formula, system, functional, remark, electronic energy of the quintet relative to the septet [eV]
gaseous Mo(N2), name: (dinitrogen)molybdenum, PBE0-D3(BJ)//ωB97X-D3(BJ), -, 0.46
gaseous Cr(PF3), name: (trifluorophosphine)chromium, ωB97M-V//ωB97X-D3(BJ), "the quintet is spin-contaminated, so the true gap may differ much", 0.24
gaseous Mn(iPr-amd), "name: (N,N'-diisopropylacetamidinato)manganese", ωB97M-V//ωB97X-D3(BJ), "the quintet is spin-contaminated, so the true gap may differ much", 0.29
gaseous MnS⁻, "septet, anion of: manganese monosulfide", B2GP-PLYP-D3(BJ)//ωB97X-D3(BJ), "the quintet is spin-contaminated, so the true gap may differ much; a ground state's spin is unsure", 0.22
gaseous Mo(MeCp)⁻, "septet, anion of: (methylcyclopentadienyl)molybdenum", r²SCAN-D4//ωB97X-D3(BJ), "the quintet is spin-contaminated, so the true gap may differ much", 0.68
gaseous ReBr, name: rhenium monobromide, ωB97M-V//ωB97X-D3(BJ), a ground state's spin is unsure, -0.07
gaseous MnMe, name: methylmanganese, r²SCAN-D4//ωB97X-D3(BJ), "the quintet is spin-contaminated, so the true gap may differ much; a ground state's spin is unsure", 0.16
gaseous Mn(O2CH)2⁻, "septet, anion of: bis(formato)manganese", B2GP-PLYP-D3(BJ)//ωB97X-D3(BJ), a ground state's spin is unsure, 0.19
gaseous Mo(PH3), name: (phosphine)molybdenum, r²SCAN-D4//ωB97X-D3(BJ), "the quintet is spin-contaminated, so the true gap may differ much; a species has a lower, rearranged form", 0.84
gaseous CrCl⁻, "septet, anion of: chromium monochloride", r²SCAN-D4//ωB97X-D3(BJ), "the quintet is spin-contaminated, so the true gap may differ much; a ground state's spin is unsure", 0.36
gaseous Mo(EtCp)⁻, "septet, anion of: (ethylcyclopentadienyl)molybdenum", ωB97M-V//ωB97X-D3(BJ), "the quintet is spin-contaminated, so the true gap may differ much", 0.43
gaseous Mn(OH), name: hydroxomanganese, r²SCAN-D4//ωB97X-D3(BJ), "the quintet is spin-contaminated, so the true gap may differ much", 0.71
gaseous MnF, name: manganese monofluoride, B2GP-PLYP-D3(BJ)//ωB97X-D3(BJ), "the quintet is spin-contaminated, so the true gap may differ much", 0.50
gaseous Mn(allyl), name: (allyl)manganese, PBE0-D3(BJ)//ωB97X-D3(BJ), "the quintet is spin-contaminated, so the true gap may differ much", 0.53
gaseous MoCl⁻, "septet, anion of: molybdenum monochloride", r²SCAN-D4//ωB97X-D3(BJ), "the quintet is spin-contaminated, so the true gap may differ much; a ground state's spin is unsure", 0.45
gaseous Mo(NH3), name: amminemolybdenum, B2GP-PLYP-D3(BJ)//ωB97X-D3(BJ), a ground state's spin is unsure, 0.20